CdZnO2 (space group R3m), +3% biaxial strain in the (10-10) plane; LDA (remark: without LO-TO splitting); highest optical phonon frequency at Γ 542 cm⁻¹